First-principles data

amorphous HfO2 with 6.7 OH per nm², reaction O-H* + HfCp2Me2 → O-Hf(C5H5)Me2* + CpH (HfCp2Me2 = bis(cyclopentadienyl)dimethylhafnium) at a full inhibitor layer of bis(dimethylamino)dimethylsilane (bound by SiMe2(NMe2)2 + H* → SiC4H12N* + C2H7N; 1.7 per nm²), less one molecule per cell,, 1.19 nm² cell
functional: HSE06-D3(BJ)//r2SCAN+rVV10
remark: not checked against measurements; includes a rearrangement of the surface; one patch of a glass that a learned potential made
reaction energy to the adsorbed products, relative to the separated reactants: -1.18 eV

InGaZnO4 in P2/m, P on O's site, Ga and Zn ordered in rows, charge +2, spin 1/2, on the O site with 2 Ga and 2 Zn at a mean 2.03 Å, about C1 symmetry, nucleus: In with 6 O at 2.06 to 2.38 Å, 3.06 Å from the atom with the most spin
functional: PBEsol on HSE06 geometries
remark: this charge is never the stable one; the isotropic part lacks core polarization
¹¹⁵In isotropic hyperfine constant: 120 MHz
axial hyperfine parameter b for indium-115 (with A∥ = a + 2b): 6.55 MHz

elementary step CH2C(O)CHC(CH2)O* + O* → CH2C(O)CHC(CH)O* + OH* on Mo(111)
functional: harmonic transition-state theory on rev-vdW-DF2
remark: this method missed its lab check on barriers
log10 of the forward rate coefficient in s⁻¹ per surface site at 200 °C, for unit coverages of the reactants: 0.0
log10 of the forward rate coefficient in s⁻¹ per surface site at 300 °C, for unit coverages of the reactants: 2.3
log10 of the forward rate coefficient in s⁻¹ per surface site at 400 °C, for unit coverages of the reactants: 3.9
lg(k_rev/s⁻¹) at 300 °C, site-normalised, unit coverages: 7.5

gaseous Ge(OEt), name: ethoxogermanium
functional: ωB97M-V//ωB97X-D3(BJ)
remark: not checked against measurements
ionization energy without geometry relaxation: 6.75 eV
adiabatic ionization energy: 6.31 eV
vertical first electron affinity: 0.44 eV
adiabatic EA: 0.61 eV
vertical detachment energy of the anion: 0.74 eV